GGA-PBEsol gives Pb2SnCGe2 (I-4m2, no. 119) a cell length a of 4.155 Å, a c-axis lattice parameter of 18.05 Å, a calculated density of 7.358 g/cc and an avg. NN distance r_NN of 2.507 Å.
DFT-LDA gives AlIn3P4 (I-42m, no. 121) an average volume per atom of 23.5 Å^3/atom.
GGA-PBEsol predicts that Cu3Au-type Ir3Hf has a frequency of the lowest Γ-point optical mode (negative values denote imaginary frequencies) of 134.3 cm⁻¹.
GGA-PBEsol gives IrPt3Mo4 (Cmm2, no. 35) a frequency of the lowest Γ-point optical mode (negative values denote imaginary frequencies) of 106.7 cm⁻¹, a λ_e-ph of 0.337 and a 300 K electron mean free path of 8.510 nm.
r2SCAN meta-GGA gives Fe4SbAs (Imma) a net magnetization of 1.81 μB/atom.
GGA-PBEsol predicts that KGeP (P3m1, no. 156) (remark: doubtful) has an average high-frequency dielectric constant of 9.691, an isotropic average of the lattice thermal conductivity tensor at 300 K of 5.745 W/m·K, a κ_lat ⊥ c at 300 K of 6.707 W/m·K, a c-axis κ_lat at 300 K of 3.821 W/m·K, a directionally averaged lattice thermal conductivity at 300 K without isotope scattering of 5.939 W/m·K and a long-wavelength index of refraction (isotropic average) of 3.113.
r2SCAN+D4 gives CuSrO6I (P312, no. 149) (ε = +1.5% along [1-100], all other strain components zero) a largest atomic spin magnetic moment of 1.012 Bohr magnetons, a strain-induced change in total energy of 1.919 meV atom⁻¹ and an applied uniaxial stress (σ > 0 for tension) of 3.004 GPa.
PET-MAD-S 1.6+D3(BJ) (machine-learned potential) predicts that VMg2N3 (C2/c, no. 15) has an average volume per atom of 11.0 Å^3/atom.
HSE06 hybrid DFT predicts that C49 TiSi2 (Cmcm) (+4.5% uniaxial strain along [001]) has a frequency of the lowest Γ-point optical mode (negative values denote imaginary frequencies) of 189.6 cm⁻¹.
optB86b-vdW gives P2SSe2 (R-3m) a theoretical minimum vertical band gap of 0.286 eV.
r2SCAN+SOC gives Sr2Zn4AlGaGe2 (Amm2) a density of states N(E) averaged over approximately E_F ± 0.2 eV of 0.224 states/eV per atom.
MACE-MPA-0 (machine-learned potential) gives GaIr2Hf (I4/mmm, no. 139) a frequency of the lowest Γ-point optical mode (negative values denote imaginary frequencies) of 86.52 cm⁻¹.